Within PBE0-D3(BJ), the gas-phase reaction SnMe3(GeH3) → SnMe3 + GeH3 is found to have a R(Sn-Ge_LG) in the reactant, LG = leaving group of 2.602 angstrom, a Σ(Wiberg-Mayer bond orders) to the leaving ligand of 0.93, a relaxed force constant of the bond that breaks of 130 N/m, a q_Bader(leaving ligand) in the reactant of -0.18 e and a De to unrelaxed fragments of 280 kJ mol⁻¹.